First-principles data

Task: estimate the r2SCAN+rVV10 result for Tl2Cd3Se4 [Ibam, no. 72].
Answer: V/N 28.3 Å³/atom

Q: What does r2SCAN give for Ra2BiPaO6 [C2/m, no. 12]?
A: The magnetization M is 0.00 Bohr magnetons per atom.

Q: What does a learned potential, on a structure that the potential relaxed and DFT didn't give for LiTiVO5 [Cmc21, no. 36]?
A: The volume after relaxation with a machine-learning interatomic potential instead of DFT is 12.73 Å³/atom, the E_f (MLIP energy and geometry, not DFT-relaxed) is -2.670 eV atom⁻¹ and the MLIP energy above competing phases (MLIP-relaxed structure, no DFT relaxation) is 82 meV/atom.

Q: What does HSE06 give for Ag2PdCl4 [Cmce]?
A: The theoretical min. direct gap is 2.66 eV, the ρ_calc is 4.46 g/cm^3 and the energy above the convex hull of competing phases is -1 meV/atom.

Task: estimate the r2SCAN result for PbLuO2Br [Cmcm, no. 63].
Answer: clamped-ion permittivity ε_∞ computed with the r2SCAN functional 4.96

Task: estimate the PBE result for BaTi2As2O [P4/mmm, no. 123].
Answer: formation energy per atom -1.60 eV atom⁻¹

Task: estimate the r2SCAN+U result for Li2La2V3O10 [I4/mmm, no. 139].
Answer: ρ_calc 5.40 g/cm^3 and energy above the convex hull of competing phases 44 meV/atom

Q: What does r2SCAN+rVV10 give for Rb3AuHg2Pb2 [C2/m, no. 12]?
A: The theoretical electronic band gap is 0.14 eV.

Task: estimate the HSE06 result for CaCO3 (calcium carbonate) [P3221, no. 154].
Answer: formation energy per atom -2.33 eV atom⁻¹
When CaCO3 (R-3c) is measured, the formation enthalpy is -288.4 kcal/mol (298 K, from sum of reaction enthalpies).

Q: What does HSE06 give for NiO(OH) (nickel(III) oxyhydroxide) [Cmc21, no. 36]?
A: The formation energy per atom is -1.06 eV atom⁻¹.
Measurements on NiO(OH) (phase not stated) find a formation enthalpy of -391.2 kJ/mol (298 K).

Q: What does r2SCAN+rVV10 give for Tl2Cu2O3 [C2/m, no. 12]?
A: The ρ_calc is 8.41 g/cm^3, the energy above the convex hull of competing phases is 62 meV/atom, the crystal binding energy relative to isolated atoms is 3.76 eV atom⁻¹ and the density of states at the Fermi energy is 0.20 per eV per atom.

Q: What does HSE06 give for LiNbCl6 (lithium hexachloroniobate) [R3, no. 146]?
A: The theoretical electronic band gap is 3.33 eV.

Q: What does r2SCAN give for Cs2CaVF6 [Fm-3m, no. 225]?
A: The theoretical electronic band gap is 2.95 eV.

Task: estimate the HSE06 result for Lu2CuPS2 [C2, no. 5].
Answer: theoretical min. direct gap 1.00 eV

Task: estimate the HSE06 result for TlF (thallous fluoride) [P63/m, no. 176].
Answer: theoretical min. direct gap 3.95 eV

Task: estimate the r2SCAN result for NbSiSe [P4/nmm, no. 129].
Answer: theoretical electronic band gap 0.00 eV